[HSE06@PBE] NaBiS2 in R-3m, (11-20) surface, 4.1 Å film: CBM depth below vacuum = 2.38 eV
[PBE+D3(BJ)] BiSb3Se2Te4 in Cm: calculated energy gap between occupied and unoccupied states = 0.116 eV
[GGA-PBEsol] NiZnSn2 in #164, (10-10) face, film thickness 10.8 Å: vacuum work function = 4.39 eV
[GGA-PBE] Y2Sc3InN6 in #6: reciprocal of the direction-averaged inverse hole effective mass = 0.397 m₀, mixing energy relative to YSc2N3 and YIn2N3 in the Cmcm structure = 13.96 meV atom⁻¹
[GGA-PBEsol] AgAl3 in C2/m, (001) surface, 14.4 Å film: average nearest-neighbor distance = 2.742 Å, height difference between the highest and lowest nuclei in the film = 13.19 Å, separation of the closest pair of atoms = 2.663 Å
[rev-vdW-DF2] Sr3MgSe4 in Pm-3m: formation energy = -1.83 eV per atom
[GGA-PBEsol] MnFe2Co in #99, (110) face, film thickness 7.9 Å: N(E) within ~0.2 eV of EF = 1.224 states/eV per atom, spin polarization near EF = 12.78 %, highest spin moment of any atom = 2.953 μ_B
[SevenNet-0 (machine-learned potential)] B1 CeS, (110) face, film thickness 4.0 Å: surface formation energy = 1.05 J/m²
[GGA-PBE] InAlO3 in #161: mean atomic volume = 10.5 Å3/atom
[MACE-MPA-0 (machine-learned potential)] YIn2N3 in #164, neutral vacant N site (Va_N) (next to 6 In), pure-element reservoirs, 24-atom supercell: E_f = 0.81 eV
[EAM (force field)] CoPt2Ni in #47: bulk modulus B = 224 GPa
[GGA-PBE] AlVO4 in #119, (100) face, film thickness 5.5 Å: surface formation energy = 0.57 J/m²